First-principles data

- surface reaction ScCl* → Sc* + Cl* on the Al/Sc-terminated Al3Sc(111) surface: rev-vdW-DF2 (remark: this method missed its lab check; the saddle has no imaginary mode on a rigid slab; the top lies below the separated reactants or products) forward activation barrier from the adsorbed reactant 0.98 eV
- aqueous conversion of [Ce(SO4)(OH)(H2O)6] (dodecahedral, doublet, ligand bound by 1 sulfuryl O) to [Ce(SO4)(OH)(H2O)4] (pentagonal bipyramidal, doublet, ligand bound by 2 sulfuryl O), balanced by liquid water; ligand, in any protonation state: sulfate: PBE0-D3(BJ)/SMD//B3LYP-D4 with no outer waters (remark: not checked against measurements) standard Gibbs free energy change at 25 °C -4.4 kJ/mol
- single N-for-Ti substitution 1.8 Å under the terminating Si plane of C54 TiSi2(111), indexed with a < b < c, N off-site after relaxation: rev-vdW-DF2 (remark: this method missed its lab check on pure metals; the clean surface is partly reconstructed; metastable, as the impurity lies over 1 eV lower away from the site) substitutional incorporation energy (N source: gaseous NH3 minus 3/2 H2, Ti sink: crystalline Ti) 4.22 eV, impurity segregation energy, E(this site) − E(same site type 4.7 Å deep) -0.03 eV
- amorphous Si3N4 film surface with NH2 and NH site densities of 4.3 and 4.3 nm⁻², respectively, inhibitor layer of butanethiol (bound by BuSH + NH2* → C4H9S* + NH3), in-plane cell area 1.16 nm²: rev-vdW-DF2//r2SCAN+rVV10 (remark: r2SCAN+rVV10 missed its lab check on layers' densities and losses; one patch of a glass that a learned potential made; the slab has a lower form; this layer may not form) number of molecules per unit area at saturation (until sites run out or further molecules gain over 0.5 eV less than the first) 3.4 molecules per nm²
- fluorinated (-111) surface of monoclinic ZrO2 with 18.0 F atoms per nm², reaction Zr* + 4 F* + 2 PMe3(g) → Zr vacancy + ZrF4(PMe3)2(g) at a top Zr atom (originally bonded to already come out onto the surface, 6.4 Å from its site, and has 6 F), restructured surface, 1.33 nm² supercell: RPBE//r2SCAN+rVV10 (remark: not checked against measurements; the surface has many rebuilt forms, and lower ones may exist; the surface is metastable, as it has a lower form) ΔE_overall per atom removed 0.25 eV
- gaseous Al2(C6H11O)2Cl4 in the saturated vapor over solid Al2(C6H11O)2Cl4 (C6H11O has SMILES [O-]C1CCCCC1), molecular solid, P-1, 1 f.u. per primitive cell: r2SCAN+rVV10//rev-vdW-DF2 (remark: the same calculation in rev-vdW-DF2 missed its lab check on differences between like compounds; melting and decomposition are ignored) amount fraction at the temperature at which the equilibrium vapour pressure is 1 Torr 1
- ferroelectric LiNbO3 in R3c, Si on Li's site, in the growth that favours it most, with chemical potentials relative to the elements of -1.95 eV for Si and -2.02 eV for Li: r2SCAN with HSE06 band edges (remark: not checked against measurements) defect formation energy of the +3 charge state for EF at the valence band edge -10.43 eV, midgap formation energy -2.89 eV
- dangling bond on an N atom bonded to two Si, near Si3N4/polar-GaN interfaces, 2.4 Å into the amorphous Si3N4 from interface 2, the N face, (000-1), of GaN against Si3N4, total charge 0, reaction: N-H + H′2 → N-H′ + HH′: HSE06 + transition-state theory with a kT/h prefactor (remark: one path at one site in one model; an end point may not be fully relaxed; more than one step, with one saddle converged; not checked against measurements) log10 of the ZPE-corrected reverse rate constant in s⁻¹ at 125 °C -0.7, log10 of the ZPE-corrected reverse rate constant in s⁻¹ at 400 °C 5.1
- half-Heusler MgCuSb, at the r2SCAN equilibrium geometry: PBEsol + Boltzmann transport with a constant mean free path (remark: not checked against measurements) orbital MR (B ⊥ I, Bλ = 100 T nm, three-axis average) 2.0 %, orbital MR (B ⊥ I, Bλ = 1000 T nm, three-axis average) 74 %, orbital LMR at B × MFP = 100 T nm (mean of three axes) 1.3 %, orbital LMR at B × MFP = 1000 T nm (mean of three axes) 22 %
- a-InGaZnO (In:Ga:Zn = 5:1:3), Zn atom (bonded to 4 O; 2.47 Å from the defect) at an O vacancy holding two H (charge +2; as one H on metal and a hydroxyl; the missing O was bonded to 3 In and 1 Ga; nearest metals Ga at 1.8 Å, In at 2.3 Å, In at 2.3 Å, In at 2.3 Å and In at 3.5 Å): r²SCAN (remark: such values missed their lab check; a learned potential made the glass) ⁶⁷Zn NQCC (C_Q) 16.2 MHz, quadrupole asymmetry parameter η 0.72
- Si–Si bond cleavage in the SiGe cluster model Si(GeH3)2(OH)-SiH3 by HF2⁻ in aqueous solution, associative pathway, 3 additional explicit waters, etchant concentration 1 mol/L: LC-ωPBE-D3(BJ)/SMD//B3LYP-D4 (remark: this method missed its lab check) reactant-complex free energy at 25 °C, referenced to the free reactants 20.8 kJ/mol, G(TS1) − ΣG(isolated reactants) at 25 °C (Si–F bond formation and 2 H transfers) 62.7 kJ/mol, Gibbs free energy of the first intermediate (adduct) relative to the separated reactants at 25 °C 42.0 kJ/mol, Gibbs energy change from the separated reactants to transition state 2 (Si–Si bond scission) at 25 °C 96.7 kJ/mol, second-intermediate free energy referenced to the free reactants (bond broken, entering group bonded to the centre, 25 °C) 87.2 kJ/mol, relative free energy of the product complex (PC) at 25 °C, with the sum of the isolated reactants set to zero -74.9 kJ/mol
- Pca2₁ ZrO2 with 12.5% Ga on cation sites, compensated by vacancies on 3.12% of O sites, zero stress, one Zr28Ga4O62 SQS supercell, best unconstrained minimum-energy path found for switching 32 f.u.: HSE06 on r2SCAN+rVV10 geometries (remark: the polar phase is strongly distorted; the saddle is unconfirmed) theoretical Eg (at the transition state) 5.20 eV
- tricarbonyl(1,3-cyclohexadiene)ruthenium adsorbed on amorphous SiO2 with 2.1 OSiMe3 and 2.1 OH per nm², coverage 0.69 per nm², intact: RPBE-D3//r2SCAN+rVV10 (remark: not checked against measurements; one small patch, and a learned potential made the glass; the surface is metastable, as it has a lower form) binding energy to the surface (negative if bound) -0.76 eV
- an adlayer of NH2 on Si-terminated TiSi(210) (axes b < c < a), 0.97 nm² cell: r2SCAN+rVV10//rev-vdW-DF2 (remark: not checked against measurements) E_form per adsorbate (mean, 1.0 nm⁻², reference states NH3(g), H2(g)) -0.74 eV, E_form per adsorbate (mean, 4.1 nm⁻², reference states NH3(g), H2(g)) -0.63 eV, E_form per adsorbate (mean, 6.2 nm⁻², reference states NH3(g), H2(g)) -0.50 eV, E_form per adsorbate (mean, 8.2 nm⁻², reference states NH3(g), H2(g)) -0.46 eV, E_form per adsorbate (mean, 12.3 nm⁻², reference states NH3(g), H2(g)) -0.25 eV, E_form per adsorbate (mean, 13.3 nm⁻², reference states NH3(g), H2(g)) -0.19 eV
- titanium nitride in Fm-3m, stretched along [111] with all other stress components relaxed to a constant 2 GPa hydrostatic tension, stress and strain in excess of their hydrostatic values: r²SCAN ε_trans along [1-10] at ε_axial = +1% -0.2 %, ε_trans along [1-10] at ε_axial = +2.5% -0.6 %, ε_trans along [1-10] at ε_axial = +5% -1.1 %, ε_trans along [1-10] at ε_axial = +7.5% -1.5 %, ε_trans along [1-10] at ε_axial = +10% -1.9 %, ε_trans along [1-10] at ε_axial = +12.5% -2.3 %
- clean (0001) surface of ruthenium, full inhibitor layer of HCOOH (bound by HCOOH → CHO2* + ½ H2), surface cell area 1.57 nm², 7.6 molecules nm⁻²: RPBE//r2SCAN+rVV10 (remark: r2SCAN+rVV10 missed its lab check on layers' densities and losses) layer-averaged reaction energy per molecule -0.34 eV, re-adsorption reaction energy of the least strongly bound molecule 0.49 eV